DFT results

compound  space group  case  theory  remark  result
Mg₂Cd₃S₅  I4̄m2  (100) slab, 4.1 Å slab  r2SCAN meta-GGA  -  calculated energy band gap 2.90 eV
Ti₃GaC  C2/m  (110) slab, 8.9 Å slab  HSE06 hybrid DFT  -  calculated energy band gap 0.00 eV
NaAcPo₂  R3̄m  -  HSEsol  -  me* 0.40 m_e
Pd₃TlH  Pm3̄m  neutral hydrogen vacancy, 40 atoms per supercell  DFT (PBEsol)  -  density of states within about 0.4 eV of the Fermi energy 0.316 states/eV per atom
CuIrS₂  C2/m  (001) slab, 12.2 Å slab  SCAN+rVV10  doubtful: it includes the strain energy of another functional's geometry  γ_surf 1.02 J/m2
Cd₂Sn₂AsSb₃  C2  aluminum replacing cadmium, 1 out of 8  HSE06 hybrid DFT  doubtful  substitution energy 0.29 eV
W₂Mo₂Si₆GeC₉  Cm  far configuration  rVV10  -  density of states within about 0.4 eV of the Fermi energy 0.391 states/eV per atom
K₃TiNb₂O₉  P3̄m1  neutral potassium vacancy (site 1 of 2), pure-element reservoirs, 30-atom supercell  HSE06 hybrid DFT  doubtful: it includes the strain energy of another functional's geometry  energy of formation 5.35 eV